First-principles data

[DFT (PBEsol)] OH-terminated α-Al₂O₃(0001) with 15.3 bridging OH nm⁻², band of the Al-O stretch of OH bonded to two Al (mixed with the rock of CH3 bonded to Si; antisymmetric Si-C stretch of CH3 bonded to Si; one mode per cell) at the reacting site before the step O-SiMe3* + ZnEt2 → O-ZnEt* + SiMe3Et (earlier: SiMe3(NMe2) binds at O-H and loses NMe2 as HNMe2), in-plane cell area of 1.4 nm² (remark: such values missed their lab check in r2SCAN+rVV10): harmonic frequency = 634 cm-1
[PBEsol at r²SCAN's lattice] bixbyite Sc₂O₃, vacancy–N complex (Vac_O–N_O), C1-symmetric defect with net charge -1: mean separation of the defect's nitrogen atom from 4 neighbouring scandium atoms = 2.069 angstrom
[RPBE] Zr substituting for Rh at the Σ3 (111)[1-10] symmetric tilt grain boundary in CsCl-type RhAl, one solute atom per 0.61 nm² (remark: not checked against measurements): solute segregation energy to the energetically preferred site from a substitutional site in bulk RhAl (negative if bound) = -2.14 eV
[DFT (PBEsol)] zinc blende GaN with Be on 16.7% of the cation sites and Ti on 16.7% of the cation sites, stress-free, one quasi-random Ga32Be8Ti8N48 cell (remark: not checked against measurements): E − E_wz = 3.8 meV per formula unit
[harmonic transition-state theory on rev-vdW-DF2] dissociation of adsorbed CHCCH(O)CHCCH into adsorbed CHCCHCH(O)CC and H on Rh(100) (remark: this method missed its lab check on barriers): log10 of the forward rate constant in s⁻¹ at 200 °C = 4.9, log10 of the forward rate constant in s⁻¹ at 300 °C = 6.4, log10 of the forward rate constant in s⁻¹ at 400 °C = 7.4, log10(k_rev/s⁻¹) at 300 °C, per site at unit coverages = 7.0
[r²SCAN+rVV10] β-Si₃N₄(0001) (NH₂: 6.0 nm⁻², NH: 6.0 nm⁻²), band of the symmetric N-H stretch of NH2 bonded to Si (one mode per cell) at the reacting site after the step Ru(chd)(CO)3 → Ru(chd)(CO)2* + CO (chd = 1,3-cyclohexadiene), in-plane cell area of 1.5 nm² (remark: not checked against measurements; the product may have lower forms): integrated IR absorption intensity per cell, polarised along the surface normal = 0.6 km/mol
[DD-r²SCAN] wurtzite AlN, Ti–Sc complex (Ti_Al–Sc_Al), global-minimum configuration found for each charge state (remark: not checked against measurements): trace of the relaxation volume tensor for q = -1, E_F at the VBM = 13.8 Å3, relaxation volume in charge state -1 with the Fermi level at the conduction band minimum = 6.8 Å3, dE_f/dε_∥ ((001) biaxial strain, tension positive, charge state -1, E_F = E_VBM) = -543 meV/%, minimum ∂E_form/∂ε over orientations, uniaxial tension along [100] with lateral relaxation, charge state -1, Fermi level at E_v = -195 meV/%, maximum strain derivative of the defect formation energy over orientations, uniaxial tension along [100], charge state -1, Fermi level at the VBM = -190 meV/%
[r²SCAN with semicore states] amorphous In-Ga-Zn-O (In:Ga:Zn = 1:3:6), Zn atom (bonded to 4 O at 1.93 to 1.97 Å), melt-quench model no. 7, without defects (remark: such values missed their lab check; a learned potential made the glass): ⁶⁷Zn NMR quadrupolar coupling parameter C_Q = 10.5 MHz
[r²SCAN+rVV10] 5-atom Pd cluster on the bare, p(2×2)-reconstructed Si(100) surface with buckled dimers, lowest-energy 3D or upright configuration (remark: an atom lies within the surface): r_min(Pd-Pd) within the cluster = 2.68 angstrom, nearest-neighbour distance to surface Si = 2.34 angstrom, net Bader charge of the cluster = -2.33 e, total Hirshfeld spin moment of the cluster = 0.0 μB, adhesion energy relative to the free cluster frozen in its supported geometry (positive = bound) = 16.53 eV
[ωB97X-D3(BJ)] intermediate complex in the ligand exchange Ti(CH₃)Cl₃ + Al(C₂H₅)₃ → Ti(C₂H₅)Cl₃ + Al(C₂H₅)₂(CH₃) in the gas phase, singlet state, after bond formation but before bond cleavage: Ti–C separation for the bond that undergoes scission in the reaction = 2.43 angstrom, Ti-C Mayer bond order (bond broken by the reaction) = 0.52, Al–C separation for the bond that undergoes scission in the reaction = 2.04 angstrom, Al-C Mayer bond order (bond broken by the reaction) = 0.61, separation of the titanium and carbon atoms between which the reaction forms a bond = 2.42 angstrom, Mayer bond order of the new Ti–C bond made by the reaction = 0.53
[HSE06 hybrid DFT] baddeleyite-type HfO₂, Lu–C complex (Lu_Hf–C_O), charge +2, spin 1/2, on the O site with 3 Hf at a mean 2.08 Å, about C1 symmetry, nucleus: Hf with 6 O at 2.03 to 2.28 Å and 1 C at 2.50 Å, 2.5 Å from the atom with the most spin (remark: the isotropic part lacks core polarization): smallest-magnitude principal value of the ¹⁷⁷Hf hyperfine tensor = 56.9 MHz, ¹⁷⁷Hf HFC principal value A_ii (second largest in magnitude) = 57.0 MHz, ¹⁷⁷Hf A-tensor eigenvalue of largest magnitude = 76.7 MHz
[r2SCAN meta-GGA] TiSi₂ in P6₂22, C40, [011̄0](0001) shear, all other σ_ij = 0: minimum eigenvalue of the acoustic tensor at 23.5% shear strain = 9.4 GPa
[HSE06 hybrid DFT] In-site vacancy near the interface of Al₂O₃ atop In-terminated InP(001), InP side of interface 1 (upper cation-terminated (001) face, against Al₂O₃), 6.5 Å deep, coordinated by 4 P (remark: one site in one model; the defect moves or rebonds away from this site): total spin magnetization in charge state -1 = 0.00 μB, minimum phosphorus–phosphorus separation across the vacancy in the -1 charge state = 2.24 angstrom
[r²SCAN+rVV10] cation-deficient rocksalt ZnO with 4.17% Hf and 4.17% compensating vacancies on the cation sublattice, relaxed lattice parameters and positions (zero stress), one Zn₄₄Hf₂O₄₈ SQS, no configurational averaging (remark: not checked against measurements): cell parameter a = 4.262 angstrom
[rev-vdW-DF2] HI adsorbed on Si-terminated tetragonal MoSi2(112) precovered with 6.5 I per nm², 1.24 nm² cell (remark: this method missed its lab check on clean surfaces; the surface itself rearranges; an adsorbed state may be short-lived; the layer has a lower arrangement that the search missed): change in adsorption energy relative to the clean surface (positive = weaker binding) = 0.05 eV
[rev-vdW-DF2] the reaction CH* → C* + H* on Al-terminated NiAl(100) (remark: this method missed its lab check): barrier height from the adsorbed reactant to the transition state = 1.45 eV
[HSE06-D3(BJ)//r²SCAN+rVV10 with a ωB97M-V cluster correction] Ge(001)-(2×1):H surface, apart from the reacting sites, reaction GeCl4(g) → GeCl3* + Cl* (dissociative adsorption; GeCl3 goes to the Sn atom and Cl to the Ge atom) at neighbouring atoms of two dimers in one row (bare Ge and bare Sn), A = 2.56 nm² per surface cell (remark: r2SCAN+rVV10 missed its lab check on barriers; a lower path may exist): activation energy with respect to the adsorbed reactant = 0.48 eV, E_TS − E(separated reactants) = -0.14 eV, reverse activation barrier E_a(rev) = 2.46 eV, overall reaction barrier, maximum energy rise from any state to a subsequent state = 0.48 eV
[r2SCAN meta-GGA] Zr substituting for Ru in amorphous Ru₅₀Ti₅₀, mean value over the sites sampled (remark: not checked against measurements; a learned potential made the glass; only 2 sites gave a value; sites were chosen for an easy hop of the host's atom): attractive interaction energy with a neighbouring Ru vacancy (negative if repulsive) = -0.11 eV
[DFT (PBEsol)] bare Ge(001)-2×1, band of the Si-H stretch of SiH bonded to two Cl and Ge (one mode per cell) at the reacting site after the step SiH2Cl2(g) → SiHCl2* + H* (at the two atoms of one dimer (bare Ge and bare Ge)), in-plane cell area of 2.6 nm² (remark: the product may have lower forms): harmonic frequency = 2137 cm-1
[HSE06 + one-dimensional multiphonon theory] B4 ZnO, vacancy–N complex (Vac_Zn–N_O), net magnetization 0 μB (q = +3), 1 μB (q = +2), metastable geometry for q = +2 (remark: it has rearranged away from the named sites; the same atoms are lower as another defect; one charge is never the lowest (negative U); from an extrapolated curve; such values missed their lab check badly, and real capture can be far faster): electron trapping cross-section at 300 K, direct multiphonon mechanism, trap charge +3 before capture = 1.7e-14 cm², electron trapping cross-section at 150 K, direct multiphonon mechanism, trap charge +3 before capture = 3.6e-14 cm², electron trapping cross-section at 450 K, direct multiphonon mechanism, trap charge +3 before capture = 1.1e-14 cm², direct multiphonon rate coefficient for electron capture at T = 300 K into the defect with initial charge q = +3 = 4e-07 cm³/s, thermal activation energy of σ_n near 300 K, electron capture at q = +3 = -0.03 eV
[r²SCAN+rVV10] Pca2₁ HfO₂ with Y on 3.12% and V on 3.12% of the cation sites, zero stress, one Hf₃₀YVO₆₄ SQS supercell, coherent switching, oxygen moving across the cation planes, Pbcm pathway: transition-state cell volume normalized per cation site = 32.33 Å3, theoretical electronic band gap (at the transition state) = 2.0 eV
[rev-vdW-DF2] transition state for F diffusion into Ir(111), 1.7 F nm⁻², linking the most stable surface site with the most stable site at a depth of 2.15–4.3 Å (remark: the saddle leads to a state with a displaced host atom): Δz of F from the topmost clean-surface atoms (positive outward) = 0.13 angstrom, distance from the fluorine atom to its nearest iridium neighbor = 2.09 angstrom, net Bader charge of F = -0.64 e
[harmonic transition-state theory on r²SCAN+rVV10//rev-vdW-DF2] dissociation of Al(acac)* into Al* and acac* on Co(0001), acac: acetylacetonate (remark: the same calculation in rev-vdW-DF2 missed its lab check on barriers; DFT didn't follow the whole path): log10 of the forward rate constant in s⁻¹ at 200 °C = -5.2, log10 of the forward rate constant in s⁻¹ at 300 °C = -2.4, log10 of the forward rate constant in s⁻¹ at 400 °C = -0.5, log10(k_rev/s⁻¹) at 300 °C, per site at unit coverages = 11.0
[harmonic transition-state theory on rev-vdW-DF2] the reaction CH3N(CH3)CHC(CH2)O* → CH3N(CH2)CHC(CH2)O* + H* on Ni/Si-terminated NiSi(010) (axes b < a < c) (remark: this method missed its lab check on barriers): log10 of the forward rate constant in s⁻¹ at 200 °C = 2.0, log10 of the forward rate constant in s⁻¹ at 300 °C = 4.1, log10 of the forward rate constant in s⁻¹ at 400 °C = 5.5, log10(k_rev/s⁻¹) at 300 °C, per site at unit coverages = -0.1
[r2SCAN meta-GGA] ZrB₂ in P6/mmm, K diffusion via vacancies, at a Zr lattice site with a paired Zr vacancy, rich limits bounded by the pure elements or by spontaneously forming vacancies, no competing compounds included (remark: this method missed its lab check; may not be converged with the cell's size; diffusion in real samples may be far faster): activation energy of diffusion with equilibrium vacancies, Zr-rich = 10.54 eV, activation energy of diffusion with equilibrium vacancies, B-rich = 7.34 eV
[r2SCAN meta-GGA] amorphous Ga-Zn oxide (Ga:Zn = 1:2), O atom (bonded to 1 Ga and 3 Zn; to 1 Ga and 2 Zn without the defect; 2.42 Å from the defect) at an O vacancy (charge +2; the missing O was bonded to 2 Ga and 2 Zn; nearest metals Zn at 2.1 Å, Ga at 2.2 Å, Ga at 2.5 Å, Zn at 2.6 Å and Zn at 3.1 Å) (remark: not checked against measurements; a learned potential made the glass; includes a lasting rearrangement of the glass; without the cell's charged background, about 0.2 eV higher per unit of positive charge; with the core hole its sign may differ): initial-state O 1s core-level binding energy shift relative to the O average in the defect-free film = 0.42 eV, O 1s BE shift (initial state only, same atom, defective minus pristine) = 0.50 eV
[ωB97X-D3(BJ)] transition state of the gas-phase protolysis Ru(CH2CHCH2)2(cod) + HI → Ru(CH2CHCH2)(cod)I + CH3CHCH2, singlet path, step 2 of 2; cod: 1,5-cyclooctadiene: Ru–C separation for the bond that undergoes scission in the reaction = 2.19 angstrom, Ru-C Mayer bond order (bond broken by the reaction) = 1.30, H–I separation for the bond that undergoes scission in the reaction = 2.92 angstrom, H-I Mayer bond order (bond broken by the reaction) = 0.00, separation of the ruthenium and iodine atoms between which the reaction forms a bond = 4.05 angstrom, Mayer bond order of the new Ru–I bond made by the reaction = 0.20
[DD-PBE0 on HSE06 geometries] wurtzite GaN, Sc–Mn complex (Sc_Ga–Mn_Ga), charge 0, spin 2, about Cs symmetry, nucleus: Ga with 4 N at 1.94 to 1.95 Å, 3.28 Å from the atom with the most spin, mean of 2 alike (remark: the isotropic part lacks core polarization): Fermi contact term for ⁶⁹Ga = 12.5 MHz, b(⁶⁹Ga) (axial hf term, A∥ = a + 2b) = 0.75 MHz
[PBEsol ΔSCF on r²SCAN+rVV10 geometries] clean c-TaN(100) with a distorted structure, surface Ta atom (bonded to 5 N, and to N of the adsorbate; 0.3 Å below the adsorbate-free surface's top heavy atom; Ta-N 2.21 to 2.48 Å, Ta-adsorbate N 1.99 Å; one of 2 alike) beside reacted W(NtBu)2(NMe2)2 (split into C10H24N3W (on N and Ta) and C2H6N (on Ta)), coverage 0.65 × 10¹⁴ cm⁻² (remark: its lab check passed, but had no case like this; the thin slab distorts; the surface is metastable, as it has a lower form; the slab is probably too thin, so it may be 0.4 eV off; its calibration, in a metal, may not carry over; other products may be lower): Ta 4f7/2 binding energy (referenced to the Fermi level, calibrated to one measured line) = 23.90 eV
[optB88-vdW//rev-vdW-DF2] reaction MoCp2Cl2* + Al* → MoCp2Cl* + AlCl* on Mo(110) precovered with 14.3 Al per nm², in-plane cell area 1.75 nm² (remark: the same calculation in rev-vdW-DF2 missed its lab check on clean surfaces' barriers; the barrier may be too high, as the path starts above the reactants' lowest state; a lower path, on which other bonds change too, may exist; it binds differently on the clean surface; the clean surface's cell may differ in width): change in transition-state energy from the clean surface, with both energies relative to the gas = 2.65 eV
[r2SCAN meta-GGA] amorphous oxide of Ga and Zn in the atomic ratio 5:1, O atom (neighbours Ga at 1.89 Å (which has 5 O), Ga at 1.91 Å (3 O), Ga at 2.03 Å (5 O), Zn at 2.38 Å (5 O); 2.5 Å from the defect) at an O vacancy with two H 2.3 and 2.4 Å away (charge +1; as H2; the missing O was bonded to 3 Ga; the metals nearest to the vacant site are Ga at 1.7 Å, Ga at 2.6 Å, Ga at 2.8 Å, Ga at 2.9 Å and Ga at 3.4 Å) (remark: a learned potential made the glass; this form is never the stable one in HSE06): spin-up minus spin-down s-electron count in the atomic PAW sphere = 0.007 electrons, p spin population ρ_p inside the atom's PAW sphere = 0.049 electrons
[r2SCAN meta-GGA] WSi₂ in I4/mmm, interstitial N, lowest-energy site, N coordinated by 2 Si and 2 W (remark: rough, from a coarse k-mesh): V_rel = 10.5 Å3